DFT results

- gas-phase oxygen transfer Cu(acac) + N2O → CuO(acac) + N2, acac: acetylacetonate: ωB97M-V//ωB97X-D3(BJ) Eckart tunneling coefficient at the highest-lying TS of the triplet channel at 100 °C 1, Eckart tunneling coefficient at the highest-lying TS of the triplet channel at 200 °C 1, Eckart tunneling coefficient at the highest-lying TS of the triplet channel at 300 °C 1, Eckart tunneling coefficient at the highest-lying TS of the triplet channel at 400 °C 1
- gas-phase protolysis Cu(P(CH3)3)Cp + CH3OH → Cu(P(CH3)3)(CH3O) + CpH: ωB97M-V//ωB97X-D3(BJ) Eckart tunneling coefficient of the highest-lying transition state at 100 °C 1, Eckart tunneling coefficient of the highest-lying transition state at 200 °C 1, Eckart tunneling coefficient of the highest-lying transition state at 300 °C 1, Eckart tunneling coefficient of the highest-lying transition state at 400 °C 1
- the gas-phase ligand exchange SiHCl3 + SiH4 → SiH2Cl2 + SiH3Cl: ωB97M-V//ωB97X-D3(BJ) Eckart tunneling coefficient of the highest-lying transition state at 100 °C 1.1, Eckart tunneling coefficient of the highest-lying transition state at 200 °C 1, Eckart tunneling coefficient of the highest-lying transition state at 300 °C 1, Eckart tunneling coefficient of the highest-lying transition state at 400 °C 1
- the gas-phase ligand exchange MoCp2Cl2 + Si2H6 → MoHCp2Cl + SiH3SiH2Cl: ωB97M-V//ωB97X-D3(BJ) Eckart tunneling coefficient of the highest-lying transition state at 100 °C 1, Eckart tunneling coefficient of the highest-lying transition state at 200 °C 1, Eckart tunneling coefficient of the highest-lying transition state at 300 °C 1, Eckart tunneling coefficient of the highest-lying transition state at 400 °C 1
- the gas-phase protolysis NbCl5 + HBr → NbBrCl4 + HCl: ωB97M-V//ωB97X-D3(BJ) Eckart tunneling coefficient of the highest-lying transition state at 100 °C 1.3, Eckart tunneling coefficient of the highest-lying transition state at 200 °C 1.2, Eckart tunneling coefficient of the highest-lying transition state at 300 °C 1.1, Eckart tunneling coefficient of the highest-lying transition state at 400 °C 1.1
- gas-phase oxidative addition CuCp + SiH4 → CuH(SiH3)Cp: ωB97M-V//ωB97X-D3(BJ) Eckart tunneling coefficient at the highest-lying TS of the triplet channel at 100 °C 1.1, Eckart tunneling coefficient at the highest-lying TS of the triplet channel at 200 °C 1, Eckart tunneling coefficient at the highest-lying TS of the triplet channel at 300 °C 1, Eckart tunneling coefficient at the highest-lying TS of the triplet channel at 400 °C 1
- gas-phase protolysis Cu(iPr-amd) + (CH3)2NNH2 → Cu(CH3N(CH3)NH) + HiPr-amd, HiPr-amd: N,N'-diisopropylacetamidine, iPr-amd: N,N'-diisopropylacetamidinate: ωB97M-V//ωB97X-D3(BJ) Eckart tunneling coefficient of the highest-lying transition state at 100 °C 1, Eckart tunneling coefficient of the highest-lying transition state at 200 °C 1, Eckart tunneling coefficient of the highest-lying transition state at 300 °C 1, Eckart tunneling coefficient of the highest-lying transition state at 400 °C 1
- ligand-exchange pathway from AlHCl2 + SiH4 to AlH2Cl + SiH3Cl in the gas phase: ωB97M-V//ωB97X-D3(BJ) Eckart tunneling coefficient of the highest-lying transition state at 100 °C 1, Eckart tunneling coefficient of the highest-lying transition state at 200 °C 1, Eckart tunneling coefficient of the highest-lying transition state at 300 °C 1, Eckart tunneling coefficient of the highest-lying transition state at 400 °C 1
- gas-phase protonolysis of the In–Cp bond in CpIn by CH3CH2OH, giving In(CH3CH2O) + CpH: ωB97M-V//ωB97X-D3(BJ) Eckart tunneling coefficient of the highest-lying transition state at 100 °C 1, Eckart tunneling coefficient of the highest-lying transition state at 200 °C 1, Eckart tunneling coefficient of the highest-lying transition state at 300 °C 1, Eckart tunneling coefficient of the highest-lying transition state at 400 °C 1
- oxidative addition Pt(CH3)2(CO)2(g) + SiH2Cl2(g) → PtH(SiHCl2)(CH3)2(CO)2(g): ωB97M-V//ωB97X-D3(BJ) Eckart tunneling coefficient of the highest-lying transition state at 100 °C 1, Eckart tunneling coefficient of the highest-lying transition state at 200 °C 1, Eckart tunneling coefficient of the highest-lying transition state at 300 °C 1, Eckart tunneling coefficient of the highest-lying transition state at 400 °C 1
- the gas-phase addition MoOCl3 + HI → Mo(OH)Cl3I: ωB97M-V//ωB97X-D3(BJ) Eckart tunneling coefficient of the highest-lying transition state at 100 °C 4.2, Eckart tunneling coefficient of the highest-lying transition state at 200 °C 2.3, Eckart tunneling coefficient of the highest-lying transition state at 300 °C 1.8, Eckart tunneling coefficient of the highest-lying transition state at 400 °C 1.5
- insertion SiHCl3(g) + GeH2(g) → GeH3SiCl3(g): ωB97M-V//ωB97X-D3(BJ) Eckart tunneling coefficient of the highest-lying transition state at 100 °C 1, Eckart tunneling coefficient of the highest-lying transition state at 200 °C 1, Eckart tunneling coefficient of the highest-lying transition state at 300 °C 1, Eckart tunneling coefficient of the highest-lying transition state at 400 °C 1
- gas-phase protolysis TaH2Cp2Cl + HCl → TaHCp2Cl2 + H2: ωB97M-V//ωB97X-D3(BJ) Eckart tunneling coefficient of the highest-lying transition state at 100 °C 1, Eckart tunneling coefficient of the highest-lying transition state at 200 °C 1, Eckart tunneling coefficient of the highest-lying transition state at 300 °C 1, Eckart tunneling coefficient of the highest-lying transition state at 400 °C 1